Computed values

ClH2Se [P1, triclinic] (at 4 GPa) was studied in rVV10, where its a equals 3.656 Å, its lattice parameter b equals 5.648 Å, its lattice parameter c equals 6.721 Å, its crystallographic density Dx equals 3.146 g/cm^3, its average distance from each atom to its closest neighbor equals 1.419 Å and its minimum first-shell coordination distance d_min of Cl equals 1.342 Å.